{"compound": "ordered CdSe0.25Te0.75", "space_group": "P3m1", "method": "GGA-PBEsol", "orientationally averaged effective hole mass (harmonic average) [m_e]": 0.137}
{"compound": "GaAlAg2O4", "space_group": "P-6m2", "system": "2 + 2 superlattice", "method": "r²SCAN", "remark": "doubtful", "orientationally averaged effective hole mass (harmonic average) [m_e]": 1.300}